1. Rh-Co-Ga compound Rh4CoGa5 (P4/mmm), (110) face, 6.3 Å thick film: r²SCAN density of electronic states g(E) within roughly 0.2 eV on either side of the Fermi level 0.450 states/eV per atom, spin polarization around the Fermi energy -3.84 %
2. Sc3GaO (P63/mmc): PBEsol density of electronic states g(E) within roughly 0.2 eV on either side of the Fermi level 1.039 states/eV per atom, VRH shear modulus G 65.26 GPa, Young's modulus (Voigt–Reuss–Hill average) 160.1 GPa, C11 196.7 GPa, C12 50.27 GPa, C13 45.53 GPa
3. Hf-Ta-Ag compound HfTaAg (P4/nmm): HSE06 density of electronic states g(E) within roughly 0.2 eV on either side of the Fermi level 0.627 states/eV per atom
4. Mg-Sc-Cu compound MgScCu2, thin (10-10)-oriented layer, thickness: approx. 11 Å, indexing: ordered cell, substitution: Au for outermost Cu: SCAN+rVV10 density of electronic states g(E) within roughly 0.2 eV on either side of the Fermi level 0.644 states/eV per atom
5. Ag-Cu compound Ag9Cu (Pmmm), (110) face, 6.9 Å thick film: HSE12s (remark: doubtful) density of electronic states g(E) within roughly 0.2 eV on either side of the Fermi level 0.208 states/eV per atom
6. RhPtGe (F-43m), (110) surface, 6.1 Å film: MS-PBEl density of electronic states g(E) within roughly 0.2 eV on either side of the Fermi level 0.710 states/eV per atom
7. Ba2MgAu6Si (barium magnesium gold silicide) (R-3m), (10-10) face, 7.8 Å thick film: LDA density of electronic states g(E) within roughly 0.2 eV on either side of the Fermi level 0.337 states/eV per atom
8. Ca2Ni2Ga3 (C2/m): PBEsol density of electronic states g(E) within roughly 0.2 eV on either side of the Fermi level 0.415 states/eV per atom
9. MgCdSSe(110) surface (P4/mmm), 13.6 Å thick film: PBEsol+D3(BJ) density of electronic states g(E) within roughly 0.2 eV on either side of the Fermi level 0.068 states/eV per atom
10. V5Ge (vanadium germanide) (Cmmm), (010) face, 6.1 Å thick film: r²SCAN density of electronic states g(E) within roughly 0.2 eV on either side of the Fermi level 1.591 states/eV per atom
11. HfZrCN(11-20) surface (P3m1), 8.0 Å thick film: HSE06 density of electronic states g(E) within roughly 0.2 eV on either side of the Fermi level 0.239 states/eV per atom
12. Mg-Ce-Ni compound MgCe2Ni2 (P4/mbm), (100) face, 3.7 Å thick film: r²SCAN density of electronic states g(E) within roughly 0.2 eV on either side of the Fermi level 0.857 states/eV per atom, spin polarization around the Fermi energy 47.93 %, max. atomic spin moment ms 0.965 μ_B
13. Zr2TaSe6 (zirconium tantalum selenide) (R-3), 2D slab, 2 layers thick: rVV10 (remark: doubtful: the average over energy may be far from the value at the Fermi level itself, and can even change the other way) density of electronic states g(E) within roughly 0.2 eV on either side of the Fermi level 0.445 states/eV per atom
14. Zr-Zn-Al compound Zr2ZnAl, thin (100)-oriented layer, t_film ≈ 11 Å, surface ∥ parent {110}_tet, Ga replacing the outermost Al: HSE12s density of electronic states g(E) within roughly 0.2 eV on either side of the Fermi level 0.818 states/eV per atom
15. ScRhAs (scandium rhodium arsenide) (Pnma), (001) face, 3.7 Å thick film: SG4 density of electronic states g(E) within roughly 0.2 eV on either side of the Fermi level 0.559 states/eV per atom
16. GdPtP (gadolinium platinum phosphide), thin (11-20)-oriented layer, ≈10-Å-thick layer: HSE06 density of electronic states g(E) within roughly 0.2 eV on either side of the Fermi level 0.198 states/eV per atom, spin polarization around the Fermi energy 11.28 %, max. atomic spin moment ms 7.125 μ_B